Compound; Symmetry; Case; Theory; Result
LaCoNiP2; I-4m2, no. 119; under biaxial strain of -1% in the (001) plane; PBEsol+DMFT; "maximum long-time d-shell magnetic moment in the paramagnetic phase 0.427 μB; maximum short-time (τ = 0) d-shell moment 1.436 μB; quasi-particle mass in units of the bare band mass 1.432"
K2GaCoO4; Pm; -; PBEsol+DMFT; "maximum long-time d-shell magnetic moment in the paramagnetic phase 2.012 μB; maximum short-time (τ = 0) d-shell moment 2.197 μB"